Computed values

aluminum nitride, S at the N position, charge 0, spin 1/2, about Cs symmetry, nucleus: S with 4 Al at 2.21 to 2.31 Å, part of the defect, 2.31 Å from the atom with the most spin | hybrid DFT (HSE06) (remark: the isotropic part lacks core polarization) | principal ³³S hyperfine value (smallest in size) -0.41 MHz | principal ³³S hyperfine value (middle in size) -0.67 MHz | principal ³³S hyperfine value (largest in size) -0.69 MHz